| compound | symmetry | system | functional | remark | result |
|---|---|---|---|---|---|
| RuIn₃ | No. 136 | - | r²SCAN | - | electronic permittivity by r2SCAN 21.76 |
| N₂S₃O₅ | No. 8 | - | rev-vdW-DF2 | - | formation energy -0.5 eV/atom |
| LaYCoMnO₆ | No. 2 | - | r²SCAN | - | magnetic moment 0.6 μB/atom |
| KC₈Br | No. 47 | - | r²SCAN | - | density 2.33 g/cm³; energy above competing phases 39 meV/atom; cohesive energy 6.67 eV/atom; states at Fermi level 0.00 per eV per atom |
| Cs₂P₄S₁₁ | No. 5 | - | r²SCAN+rVV10, harmonic | - | lowest optical phonon at Γ (negative if imaginary) by r2SCAN 37 cm⁻¹; highest phonon at Γ without the LO shift by r2SCAN 709 cm⁻¹; lowest phonon among the waves that double the cell (negative if imaginary) by r2SCAN 22 cm⁻¹; most imaginary phonon (negative, or 0 if there is none) by r2SCAN 0 cm⁻¹; top of the phonon spectrum by r2SCAN 715 cm⁻¹; mean phonon frequency by r2SCAN 254 cm⁻¹ |
| RbMnO₂ | No. 81 | - | r²SCAN | - | largest atomic moment 3.27 μB; magnetisation 0.18 T; size of the spin polarisation at Fermi level 38 %; lead of parallel spins over the best other order -10 meV per magnetic atom |
| AgBiOBr2 | P21/m | - | PBEsol | - | density 7.57 g/cm³ |
| rubidium tetrachloroferrate(III) | No. 121 | - | r²SCAN+rVV10 | - | largest atomic moment 3.79 μB; magnetisation 0.30 T; lead of parallel spins over the best other order 1 meV per magnetic atom |
| ordered Sn₀.₁Ge₀.₈Si₀.₁ | No. 8 | - | HSE06 | - | computed band gap 0.6 eV |
| InRhS₃ | No. 148 | - | r²SCANh | - | computed least direct gap 1.77 eV; density 5.47 g/cm³; energy above competing phases 50 meV/atom |
| CaBe₂(BO₃)₂ | No. 2 | - | r²SCAN+rVV10 | - | shear modulus 62.9 GPa; Young's modulus 162 GPa |
| LiAc₃SnS₇ | No. 173 | - | r²SCANh | - | volume 25 Å³/atom |
| BiAl₄Se₅ | No. 1 | - | r²SCAN+rVV10 | - | density 4.54 g/cm³; energy above competing phases 83 meV/atom; cohesive energy 3.85 eV/atom |
| TiSn₂O₄ | No. 135 | - | r²SCAN+rVV10 | - | formation energy -2.3 eV/atom |
| KErO₂ | No. 166 | - | HSE06 | 4f levels left out | computed band gap 5.7 eV |
| sodium zinc antimonide | No. 194 | element: Na | r²SCAN, harmonic | - | lowest optical phonon at Γ (negative if imaginary) by r2SCAN 29 cm⁻¹; highest phonon at Γ without the LO shift by r2SCAN 221 cm⁻¹; lowest phonon among the waves that double the cell (negative if imaginary) by r2SCAN 27 cm⁻¹; most imaginary phonon (negative, or 0 if there is none) by r2SCAN 0 cm⁻¹; top of the phonon spectrum by r2SCAN 238 cm⁻¹; mean phonon frequency by r2SCAN 117 cm⁻¹ |
| Ti3NbHg2C2 | P3m1 | - | r²SCAN | - | volume 15 Å³/atom |
| half-Heusler ScAuSn | F-43m | - | r²SCAN | - | formation energy -0.9 eV/atom |
| NaZn(CO3)(OH) | Pc | - | r²SCAN | - | electronic permittivity by r2SCAN 2.60 |
| iron diantimonide | No. 140 | - | r²SCAN | - | magnetic moment 0.9 μB/atom |
| Li₂Mg₂Te₃ | No. 71 | - | PBE | - | magnetic moment 0.0 μB/atom |
| Ca₂AuSb | No. 141 | - | r²SCAN+rVV10 | - | density 5.51 g/cm³; cohesive energy 3.64 eV/atom |
| Y₂MgNi₂ | No. 127 | - | r²SCAN+rVV10 | - | volume 20 Å³/atom |
| AlHTe | No. 31 | - | HSE06 | - | computed band gap 3.8 eV |